| Compound | System | Functional | Remark | Result |
|---|---|---|---|---|
| surface of dried amorphous SiO2, with exposed Si atoms under strain and 1.4 free OH per square nanometre | C atom (in C5HF6O2; bonded to O and 2 C; one of 2 alike) of reacted hexafluoroacetylacetone (enol) (split into C5HF6O2 (on Si) and H (on O)), θ = 0.69 nm⁻² | HSE06 ΔSCF on r2SCAN+rVV10 geometries | not checked against measurements; one small patch, and a learned potential made the glass; the surface is metastable, as it has a lower form; other products may be lower | core-level C 1s binding-energy shift (relative to C bonded to O and 2 C in gaseous Hhfac, a mean over 2 such atoms) -0.52 eV |
| bare β-Si3N4(10-10) | C atom (bonded to 3 H and O) of intact adsorbed MeOH, coverage 0.76 per nm² | PBEsol ΔSCF on r2SCAN+rVV10 geometries | not checked against measurements; less sure, as electrons probably drifted into a level that the hole pulls down | C 1s binding energy shift relative to C bonded to 3 H and O in gas-phase methanol 1.31 eV |